Computed values

Within r2SCAN+rVV10, NaSrSb in Pnma is found to have a frequency of the softest optical mode at the Brillouin-zone center of 55 cm^-1 and a highest phonon frequency at Γ with the non-analytical term correction of 200 cm^-1.
cubic K8Li6Be6GeF30 in Pm-3 was studied in r2SCAN+rVV10, where its frequency of the softest optical mode at the Brillouin-zone center equals 60 cm^-1 and its highest phonon frequency at Γ with the non-analytical term correction equals 894 cm^-1.
LiVIrGa in F-43m was studied in r2SCAN+rVV10, where its frequency of the softest optical mode at the Brillouin-zone center equals 201 cm^-1 and its highest phonon frequency at Γ with the non-analytical term correction equals 456 cm^-1.
YSeCl in P21/m was studied in r2SCAN+D4, where its frequency of the softest optical mode at the Brillouin-zone center equals 48 cm^-1 and its highest phonon frequency at Γ with the non-analytical term correction equals 266 cm^-1.
Within r2SCAN+rVV10, rhombohedral MgSiF6 in R-3 is found to have a frequency of the softest optical mode at the Brillouin-zone center of 133 cm^-1 and a highest phonon frequency at Γ with the non-analytical term correction of 870 cm^-1.
Within r2SCAN+rVV10, orthorhombic SnClF in Pnma is found to have a frequency of the softest optical mode at the Brillouin-zone center of 10 cm^-1 and a highest phonon frequency at Γ with the non-analytical term correction of 394 cm^-1.
Within r2SCAN+rVV10, BaSnF4 in P4/nmm is found to have a frequency of the softest optical mode at the Brillouin-zone center of 50 cm^-1, a highest phonon frequency at Γ with the non-analytical term correction of 460 cm^-1 and a lowest principal value of static εr of 7.68.
YTeCl in Pmmn was studied in r2SCAN+D4, where its frequency of the softest optical mode at the Brillouin-zone center equals 53 cm^-1 and its highest phonon frequency at Γ with the non-analytical term correction equals 264 cm^-1.
B2O3 in C2 was studied in r2SCAN+rVV10, where its frequency of the softest optical mode at the Brillouin-zone center equals 41 cm^-1 and its highest phonon frequency at Γ with the non-analytical term correction equals 1582 cm^-1.
tetragonal KLi2F3 in I4/mmm was studied in r2SCAN+rVV10, where its frequency of the softest optical mode at the Brillouin-zone center equals 111 cm^-1 and its highest phonon frequency at Γ with the non-analytical term correction equals 645 cm^-1.
CdInGaSe4 in I-4 was studied in r2SCAN+rVV10, where its frequency of the softest optical mode at the Brillouin-zone center equals 60 cm^-1 and its highest phonon frequency at Γ with the non-analytical term correction equals 273 cm^-1.
Within r2SCAN+rVV10, Ba2HfS4 in I4/mmm is found to have a frequency of the softest optical mode at the Brillouin-zone center of 61 cm^-1 and a highest phonon frequency at Γ with the non-analytical term correction of 427 cm^-1.
Within r2SCAN+rVV10, orthorhombic Li2Si3O7 in Pbcm is found to have a frequency of the softest optical mode at the Brillouin-zone center of 56 cm^-1 and a highest phonon frequency at Γ with the non-analytical term correction of 1268 cm^-1.
Within r2SCAN+rVV10, trigonal BaPb2P2 in P-3m1 is found to have a frequency of the softest optical mode at the Brillouin-zone center of 43 cm^-1, a highest phonon frequency at Γ with the non-analytical term correction of 280 cm^-1 and an average frequency ω_avg of the polar lattice vibrations of 204 cm^-1.
Within r2SCAN+rVV10, orthorhombic LiCuZrS3 in Cmcm is found to have a frequency of the softest optical mode at the Brillouin-zone center of -73 cm^-1 and a highest phonon frequency at Γ with the non-analytical term correction of 355 cm^-1.
Within r2SCAN+rVV10, orthorhombic RbKPdTe2 in Pmmn is found to have a frequency of the softest optical mode at the Brillouin-zone center of 11 cm^-1 and a highest phonon frequency at Γ with the non-analytical term correction of 203 cm^-1.
Pb2(CN2)S in R-3m was studied in r2SCAN+rVV10, where its frequency of the softest optical mode at the Brillouin-zone center equals 41 cm^-1 and its highest phonon frequency at Γ with the non-analytical term correction equals 2126 cm^-1.
cubic ReTeS in F-43m was studied in r2SCAN+rVV10, where its frequency of the softest optical mode at the Brillouin-zone center equals 92 cm^-1 and its highest phonon frequency at Γ with the non-analytical term correction equals 451 cm^-1.
Within r2SCAN+rVV10, orthorhombic TlAuSe in Cmcm is found to have a frequency of the softest optical mode at the Brillouin-zone center of -10 cm^-1 and a highest phonon frequency at Γ with the non-analytical term correction of 233 cm^-1.
cubic LiAgRa2F6 in Fm-3m was studied in r2SCAN+rVV10, where its frequency of the softest optical mode at the Brillouin-zone center equals -100 cm^-1 and its highest phonon frequency at Γ with the non-analytical term correction equals 510 cm^-1.
Within r2SCAN+rVV10, monoclinic ordered Sr0.5Ca0.5I0.5Br1.5 in P2_1 is found to have a frequency of the softest optical mode at the Brillouin-zone center of 43 cm^-1, a highest phonon frequency at Γ with the non-analytical term correction of 218 cm^-1 and an average frequency ω_avg of the polar lattice vibrations of 102 cm^-1.
orthorhombic ordered LuSBr0.5Cl0.5 in Pmm2 was studied in r2SCAN+D4, where its frequency of the softest optical mode at the Brillouin-zone center equals 58 cm^-1 and its highest phonon frequency at Γ with the non-analytical term correction equals 350 cm^-1.
Within PBEsol, collapsed tetragonal CaFe2As2 in I4/mmm is found to have a frequency of the softest optical mode at the Brillouin-zone center of 158 cm^-1, a maximum zone-center phonon frequency without the nonanalytic correction of 334 cm^-1 and a Ca vibrational wavenumber (in phase with its own images) of 163 cm^-1.
Within r2SCAN+rVV10, tetragonal CdAs2 in I4_122 is found to have a frequency of the softest optical mode at the Brillouin-zone center of 50 cm^-1 and a highest phonon frequency at Γ with the non-analytical term correction of 258 cm^-1.
Within r2SCAN+rVV10, sulvanite Cu3NbSe4 in P-43m is found to have a frequency of the softest optical mode at the Brillouin-zone center of 76 cm^-1 and a highest phonon frequency at Γ with the non-analytical term correction of 321 cm^-1.
Na2O2 in P-62m was studied in r2SCAN+rVV10, where its frequency of the softest optical mode at the Brillouin-zone center equals 169 cm^-1 and its highest phonon frequency at Γ with the non-analytical term correction equals 866 cm^-1.
orthorhombic Cs2ZnBr4 in Pnma was studied in r2SCAN+rVV10, where its frequency of the softest optical mode at the Brillouin-zone center equals 17 cm^-1 and its highest phonon frequency at Γ with the non-analytical term correction equals 235 cm^-1.
Within r2SCAN+rVV10, monoclinic Rb2Nb2OSe5 in P2_1 is found to have a frequency of the softest optical mode at the Brillouin-zone center of 17 cm^-1 and a highest phonon frequency at Γ with the non-analytical term correction of 621 cm^-1.
BiSeI in Pnma was studied in r2SCAN+rVV10, where its frequency of the softest optical mode at the Brillouin-zone center equals 23 cm^-1, its highest phonon frequency at Γ with the non-analytical term correction equals 194 cm^-1 and its average frequency ω_avg of the polar lattice vibrations equals 49 cm^-1.
orthorhombic KNa2PO4 in Pmn2_1 was studied in r2SCAN+rVV10, where its frequency of the softest optical mode at the Brillouin-zone center equals 65 cm^-1 and its highest phonon frequency at Γ with the non-analytical term correction equals 1092 cm^-1.
CuGe2P3 in Cc was studied in r2SCAN+rVV10, where its frequency of the softest optical mode at the Brillouin-zone center equals 80 cm^-1 and its highest phonon frequency at Γ with the non-analytical term correction equals 410 cm^-1.
orthorhombic Cs2HgSe2 in Pbam was studied in r2SCAN+rVV10, where its frequency of the softest optical mode at the Brillouin-zone center equals 27 cm^-1 and its highest phonon frequency at Γ with the non-analytical term correction equals 272 cm^-1.